Calculated properties

gaseous P(OMe)2, name: dimethoxophosphorus by binary-encounter-Bethe (BEB) theory on G0W0 levels//ωB97X-D3(BJ) (remark: not checked against measurements) -> 50 eV total electron ionisation (EI) cross-section 11.9 Å², 70 eV total electron ionisation (EI) cross-section 12.8 Å², 100 eV total electron ionisation (EI) cross-section 12.6 Å², 200 eV total electron ionisation (EI) cross-section 10.2 Å², 500 eV total electron ionisation (EI) cross-section 6.06 Å², 1000 eV total electron ionisation (EI) cross-section 3.69 Å²
gaseous Mn(CO)4, name: tetracarbonylmanganese by binary-encounter-Bethe (BEB) theory on G0W0 levels//ωB97X-D3(BJ) (remark: not checked against measurements; a ground state's spin is unsure) -> 50 eV total electron ionisation (EI) cross-section 14.6 Å², 70 eV total electron ionisation (EI) cross-section 16.3 Å², 100 eV total electron ionisation (EI) cross-section 16.8 Å², 200 eV total electron ionisation (EI) cross-section 14.6 Å², 500 eV total electron ionisation (EI) cross-section 9.29 Å², 1000 eV total electron ionisation (EI) cross-section 5.84 Å²
gaseous FeI(CO)2, name: dicarbonyliodoiron by binary-encounter-Bethe (BEB) theory on G0W0 levels//ωB97X-D3(BJ) (remark: not checked against measurements) -> 50 eV total electron ionisation (EI) cross-section 14.3 Å², 70 eV total electron ionisation (EI) cross-section 15.1 Å², 100 eV total electron ionisation (EI) cross-section 14.9 Å², 200 eV total electron ionisation (EI) cross-section 12.3 Å², 500 eV total electron ionisation (EI) cross-section 7.63 Å², 1000 eV total electron ionisation (EI) cross-section 4.75 Å²
gaseous CuCp2, name: bis(cyclopentadienyl)copper by binary-encounter-Bethe (BEB) theory on G0W0 levels//ωB97X-D3(BJ) (remark: not checked against measurements) -> 50 eV total electron ionisation (EI) cross-section 26.1 Å², 70 eV total electron ionisation (EI) cross-section 27.8 Å², 100 eV total electron ionisation (EI) cross-section 27.3 Å², 200 eV total electron ionisation (EI) cross-section 22.4 Å², 500 eV total electron ionisation (EI) cross-section 13.7 Å², 1000 eV total electron ionisation (EI) cross-section 8.51 Å²